Calculated properties

GGA-PBE run on Hf3S5Te, Bi substituting for Te (Bi(Te)) in a sheet, 1 of 4 replaced (remark: doubtful) finished: net spin moment of the cell = 1 μB, largest spin moment on one atom = 0.279 μB
r²SCAN run on scheelite-type AgReO4, neutral Ag vacancy (V(Ag)), calculated in a cell of 24 atoms finished: net spin moment of the cell = 0.999 μB, largest spin moment on one atom = 0.229 μB
PBE+D3(BJ) run on Ga3PO7 in No. 160, neutral Ga vacancy (V(Ga)), calculated in a cell of 33 atoms finished: net spin moment of the cell = 3 μB, largest spin moment on one atom = 0.780 μB
r²SCAN run on ordered Ga0.25Al0.75P0.25As0.75 in No. 6, neutral Al vacancy (V(Al)) (next to 4 As), calculated in a cell of 32 atoms (remark: doubtful: the moment doesn't fit the electron count, so bands are partly filled on this k-mesh) finished: net spin moment of the cell = 1.519 μB, largest spin moment on one atom = 0.200 μB
GGA-PBEsol run on Bi2O2Se in No. 139, neutral Bi vacancy (V(Bi)), calculated in a cell of 25 atoms (remark: doubtful: the moment doesn't fit the electron count, so bands are partly filled on this k-mesh) finished: net spin moment of the cell = 1.37 μB, largest spin moment on one atom = 0.143 μB
PBE+D3(BJ) run on ordered GaP0.25As0.75 in No. 25, neutral As vacancy (V(As)) (site 2 of 2), calculated in a cell of 32 atoms (remark: doubtful) finished: net spin moment of the cell = 0.000 μB, largest spin moment on one atom = 0.000 μB
revTPSS run on BSbO4 in No. 141, Mo substituting for Sb (Mo(Sb)), 25% Mo doping finished: net spin moment of the cell = 0.989 μB, largest spin moment on one atom = 0.801 μB
PBE+D3(BJ) run on ordered GaTe0.25Se0.5S0.25 in No. 156, P substituting for Se (P(Se)) (site 2 of 2), 12.5% P doping (remark: doubtful) finished: net spin moment of the cell = 0.369 μB, largest spin moment on one atom = 0.042 μB
r²SCAN run on Hf2ZrSn3N8 in No. 1, neutral N vacancy (V(N)) (site 5 of 8), calculated in a cell of 28 atoms finished: net spin moment of the cell = 1 μB, largest spin moment on one atom = 0.097 μB
r²SCAN run on PbCl2-type BaBr2, Se substituting for Br (Se(Br)) (3-fold site), 1 of 16 replaced finished: net spin moment of the cell = 0.999 μB, largest spin moment on one atom = 0.506 μB
GGA-PBEsol run on Ta2O5 in No. 59, N substituting for O (N(O)) (site 3 of 3), 10% N doping (remark: doubtful: the moment doesn't fit the electron count, so bands are partly filled on this k-mesh) finished: net spin moment of the cell = 0.714 μB, largest spin moment on one atom = 0.361 μB
GGA-PBE run on HfSnGe2O8 in I-4, Sb substituting for Ge (site 1 of 2), 1 in 8 (remark: doubtful: the moment doesn't fit the electron count, so bands are partly filled on this k-mesh) finished: net spin moment of the cell = 0.778 μB, largest spin moment on one atom = 0.111 μB
GGA-PBE run on MnZn4Se5 in No. 8, Ga substituting for Zn (Ga(Zn)) (site 1 of 4), 1 of 12 replaced (remark: doubtful: the moment doesn't fit the electron count, so bands are partly filled on this k-mesh) finished: net spin moment of the cell = 14.12 μB, largest spin moment on one atom = 4.130 μB
WC run on ordered LiTa0.5Nb0.5O3 in No. 146, Zr substituting for Ta (Zr(Ta)), 1 of 4 replaced finished: net spin moment of the cell = 1 μB, largest spin moment on one atom = 0.092 μB
GGA-PBE run on GaVC2 in No. 186, Hg substituting for Ga (Hg(Ga)), 25% Hg doping (remark: doubtful) finished: net spin moment of the cell = 0.120 μB, largest spin moment on one atom = 0.063 μB
r2SCAN+D3(BJ) run on Ga8Se5S3, neutral Ga vacancy (site 1 of 8) in a sheet, 32-atom cell (remark: doubtful) finished: net spin moment of the cell = 0.333 μB, largest spin moment on one atom = 0.070 μB